{"formula": "TiNbMn2Fe2", "sg": "Cmc21", "xc": "rSCAN", "density of states within about 0.4 eV of the Fermi level [states/eV per atom]": 1.300}
{"formula": "monoclinic Pt3TeS3Se2", "sg": "Cm", "case": "In replacing Pt (next to 3 S, 1 Se and 2 Te), 1 out of 9", "xc": "r²SCAN", "density of states within about 0.4 eV of the Fermi level [states/eV per atom]": 0.185}
{"formula": "orthorhombic ZrNbB4", "sg": "Pmmm", "xc": "PBEsol", "density of states within about 0.4 eV of the Fermi level [states/eV per atom]": 0.251, "energy of mixing from ZrB2 and NbB2 in the P6/mmm structure [meV/atom]": 2.925}
{"formula": "monoclinic Zr2Ti3", "sg": "Cm", "case": "Ta replacing Ti (site 2 of 6), 1 out of 18", "xc": "r²SCAN", "remark": "doubtful: the average over energy may be far from the value at the Fermi level itself, and can even change the other way", "density of states within about 0.4 eV of the Fermi level [states/eV per atom]": 1.134}
{"formula": "pyrite-type RuTe2", "case": "neutral Te vacancy, 24 atoms per supercell", "xc": "r²SCAN", "density of states within about 0.4 eV of the Fermi level [states/eV per atom]": 0.268}
{"formula": "GeGa2Sb2Te7", "sg": "P3m1", "case": "Ti substituting for Ga (site 1 of 2), 1 in 8", "xc": "rVV10", "density of states within about 0.4 eV of the Fermi level [states/eV per atom]": 0.423}
{"formula": "orthorhombic TiTaAl4", "sg": "Amm2", "case": "Fe replacing Al (site 3 of 4), 1 out of 24", "xc": "PBE", "density of states within about 0.4 eV of the Fermi level [states/eV per atom]": 0.441, "spin polarisation near the Fermi level [%]": -5.14, "net spin moment of the cell [μB]": 1.621, "largest spin moment on one atom [μB]": 1.937}
{"formula": "tetragonal PbSi3Ge4", "sg": "P-4m2", "case": "neutral antisite Si on the Ge sublattice (next to 2 Pb and 2 Si), 32 atoms per supercell", "xc": "PBEsol", "density of states within about 0.4 eV of the Fermi level [states/eV per atom]": 0.115}
{"formula": "rhombohedral PtNiCuAl3", "sg": "R3m", "case": "Sn replacing Al (next to 3 Al, 3 Cu, 3 Ni and 1 Pt), 1 out of 12", "xc": "r²SCAN", "density of states within about 0.4 eV of the Fermi level [states/eV per atom]": 0.470}
{"formula": "trigonal W2MoVS8", "sg": "P3m1", "case": "Sb replacing S (site 6 of 8), dopant: Sb, 12.5%", "xc": "r2SCAN+rVV10", "density of states within about 0.4 eV of the Fermi level [states/eV per atom]": 0.217, "spin polarisation near the Fermi level [%]": -21.63, "net spin moment of the cell [μB]": 0.921, "largest spin moment on one atom [μB]": 0.945}
{"formula": "rhombohedral K3ZnHg2Sb3", "sg": "R32", "xc": "PBE+D3(BJ)", "density of states within about 0.4 eV of the Fermi level [states/eV per atom]": 0.057}
{"formula": "monoclinic Ru5Pt3", "sg": "C2", "xc": "PBE", "density of states within about 0.4 eV of the Fermi level [states/eV per atom]": 1.086}
{"formula": "Si5C", "sg": "P-6m2", "case": "neutral Si vacancy (site 1 of 5), 36-atom cell", "xc": "LAK", "density of states within about 0.4 eV of the Fermi level [states/eV per atom]": 0.201}
{"formula": "orthorhombic VW2NbO8", "sg": "Pmmm", "xc": "PBEsol", "remark": "doubtful", "density of states within about 0.4 eV of the Fermi level [states/eV per atom]": 0.518}
{"formula": "LaB6", "sg": "Pm-3m", "case": "Zr substituting for La, 1 in 4", "xc": "LAK", "density of states within about 0.4 eV of the Fermi level [states/eV per atom]": 0.127}
{"formula": "rhombohedral NiAl", "sg": "R-3m", "case": "Pt replacing Ni, +1.6% equibiaxial strain in (0001) ∥ cubic {111}, replacing 1 in every 16", "xc": "PBE", "density of states within about 0.4 eV of the Fermi level [states/eV per atom]": 0.490}
{"formula": "orthorhombic Nb3AsP2", "sg": "Imm2", "case": "Pb replacing As (site 2 of 2), dopant: Pb, 25%", "xc": "r²SCAN", "density of states within about 0.4 eV of the Fermi level [states/eV per atom]": 0.313}
{"formula": "cubic ZrTi3N4", "sg": "Pm-3m", "case": "Hf replacing Zr, 1 out of 4", "xc": "LAK", "density of states within about 0.4 eV of the Fermi level [states/eV per atom]": 0.415}
{"formula": "tr6-CaSi2", "xc": "PBEsol", "density of states within about 0.4 eV of the Fermi level [states/eV per atom]": 0.195}
{"formula": "tetragonal In2TeSe", "sg": "P4/mmm", "xc": "PBE", "density of states within about 0.4 eV of the Fermi level [states/eV per atom]": 0.418, "shear modulus (Hill average) [GPa]": 21.24, "Young's modulus (Hill average) [GPa]": 54.95, "energy of mixing from InTe and InSe in the Fm-3m structure [meV/atom]": 22.83, "Poisson's ratio (Hill average)": 0.293, "longitudinal speed of sound in a polycrystal [km/s]": 3.388}
{"formula": "orthorhombic AgCu5Sn2", "sg": "Amm2", "xc": "PBEsol", "density of states within about 0.4 eV of the Fermi level [states/eV per atom]": 0.262, "shear modulus (Hill average) [GPa]": 40.42, "Young's modulus (Hill average) [GPa]": 109.2}
{"formula": "Al2In4N3P3", "sg": "Cm", "xc": "r²SCAN", "density of states within about 0.4 eV of the Fermi level [states/eV per atom]": 0.085}
{"formula": "LaCu2In", "sg": "Fm-3m", "case": "neutral La vacancy, 32-atom cell", "xc": "r²SCAN", "density of states within about 0.4 eV of the Fermi level [states/eV per atom]": 0.475}
{"formula": "rhombohedral HfZrCN", "sg": "R3m", "case": "Ti replacing Zr, 1 out of 7", "xc": "PBEsol", "density of states within about 0.4 eV of the Fermi level [states/eV per atom]": 0.248}